First-principles data

compound & case & functional & remark & result \\
\hline
Pt substituting for Ta in amorphous Ta$_{50}$N$_{32}$O$_{18}$ & unweighted average over sites & PBEsol on r²SCAN geometries & not checked against measurements; a learned potential made the glass; only 2 sites gave a value; sites were chosen for an easy hop of the host's atom & dopant–vacancy pair binding energy, adjacent Ta vacancy, positive if attractive -0.20 eV; Q − Q$_{self}$ for the vacancy hop, with Ta as the self-diffusing atom (barrier difference less binding) 0.84 eV \\
amorphous In-Ga oxide (In:Ga = 1:2) & Ga atom (bonded to 4 O; 2.51 Å from the defect) at interstitial H (charge +1; as a hydroxyl; nearest metals Ga at 2.4 Å, Ga at 2.5 Å, In at 2.5 Å, Ga at 2.6 Å and In at 2.8 Å) & LAK on r²SCAN geometries & such values missed their lab check; a learned potential made the glass & ⁷¹Ga quadrupolar coupling constant C_Q 13.1 MHz \\